Sn₂Te₅ [C2/m, No. 12] by DFT-HSE06 => computed minimum direct energy gap 0.938 eV
LaIrSn₃ [I4mm, No. 107], (100) facet, 7.1 Å film by DFT-r2SCAN => E_surf 0.8 J m-2
RuCo5Al6 [C2/m], Ni substituting for Co (site 1 of 3), 1 in 15 by DFT-HSE06 => density of electronic states g(E) within roughly 0.4 eV on either side of the Fermi level 0.130 states/eV per atom
TiNbWAl₅ [P4/mmm, No. 123], substitutional germanium impurity at the aluminum site (Ge_Al) (next to 6 Al, 2 Nb, 2 Ti and 2 W), 1 in 20 by r²SCAN-L (remark: doubtful: it includes the strain energy of another functional's geometry) => energy of substitution 0.8 eV
Ti₃Ge [Cmcm, No. 63] by r²SCAN+D3(BJ)-ATM => density of electronic states g(E) within roughly 0.4 eV on either side of the Fermi level 0.939 states/eV per atom
NbRhAu [I4mm, No. 107] by DFT-PBEsol (remark: doubtful: the cell is unstable against strain in DFT) => elastic constant C11 246.8 GPa, elastic constant C12 262.7 GPa, elastic constant C13 155.4 GPa, elastic constant C33 333.7 GPa, elastic constant C44 77.90 GPa
YPt₂Cu [I4/mmm, No. 139], (100) facet, 10.2 Å film by MS-PBEl (remark: doubtful) => density of electronic states g(E) within roughly 0.2 eV on either side of the Fermi level 0.482 states/eV per atom
CoAg [P-3m1, No. 164] by DFT-PBEsol => density of electronic states g(E) within roughly 0.4 eV on either side of the Fermi level 0.915 states/eV per atom, near-EF spin polarization -66.02 %, highest spin moment of any atom 1.787 μB
SrCaCu₂P₂ [P-3m1, No. 164], neutral copper vacancy (V_Cu), 24-atom cell by DFT-r2SCAN => avg. 1NN radial relaxation around the defect (+ outward, − inward) 0.046 Å, maximum host-atom displacement 0.103 Å
VTaCSe₂ [P3m1, No. 156] by OFR2 => density of electronic states g(E) within roughly 0.2 eV on either side of the Fermi level 0.232 states/eV per atom
Ba₂VS₄ [I4/mmm, No. 139], substitutional iron impurity at the vanadium site (Fe_V), 1 in 5 by DFT-PBEsol (remark: doubtful) => density of electronic states g(E) within roughly 0.4 eV on either side of the Fermi level 0.436 states/eV per atom, near-EF spin polarization 52.49 %, total magnetic moment per cell 1.845 μB, highest spin moment of any atom 0.686 μB
ScCoPdAl [F-43m, No. 216], (110) facet, 8.7 Å film by DFT-PBEsol => net spin moment 0.0 μB per atom
Y₅Nb₂O₁₂ [C2/m, No. 12] by MACE-MPA-0 (machine-learned potential) => E_form -3.4 eV atom⁻¹
ZrAg₂In [P4mm, No. 99], (110) facet, 4.5 Å film by r²SCAN+D3(BJ)-ATM => WF 4.1 eV
Ba₂CaYTe₄ [P2/m, No. 10], neutral tellurium vacancy (V_Te) (next to 3 Ba, 2 Ca and 1 Y), 32-atom cell by r²SCAN+SOC => density of electronic states g(E) within roughly 0.4 eV on either side of the Fermi level 0.369 states/eV per atom
Na2NiO2 [Cmc21], neutral Ni vacancy, 30-atom cell by DFT-HSE06 (remark: doubtful) => computed largest gap near EF 1.255 eV
Y₃PdNiCuAl₃ [P3, No. 143] by DFT-r2SCAN => density of electronic states g(E) within roughly 0.4 eV on either side of the Fermi level 0.646 states/eV per atom
V₃S₂ [I4/mmm, No. 139] by r²SCAN+rVV10 => density of electronic states g(E) within roughly 0.2 eV on either side of the Fermi level 0.667 states/eV per atom
In₄N₃As [P3m1, No. 156], (11-20) facet, 3.7 Å film by DFT-HSE06 => computed bandgap energy 2.2 eV
Zr₂AuAg [I4/mmm, No. 139], (100) facet, 8.5 Å film by HISS => computed bandgap energy 0.0 eV
Sc2Pd5Al [Pbam], Cd substituting for Pd (next to 2 Al, 7 Pd and 4 Sc), 1 in 20 by DFT-r2SCAN => a-axis length 5.615 Å, b-axis length 11.04 Å, length of lattice vector c 4.133 Å, ⟨dNN⟩ (dopant site, 13-fold coordination) 2.917 Å, per-atom volume change ΔV/V0 1.614 %
Ca₂InBi₅ [I4/mmm, No. 139], neutral calcium antisite on the bismuth site (Ca_Bi) (next to 6 Bi, 4 Ca and 2 In), 32-atom cell, from the pure elements by DFT-PBEsol => formation enthalpy -0.7 eV
Cs₂CuAgCrTe₄ [Cm, No. 8] by SevenNet-0 (machine-learned potential) => volume 33 Å^3/atom
Au2SbTe [R-3m], (11-20) surface, 6.1 Å film by DFT-PBEsol => WF 4.5 eV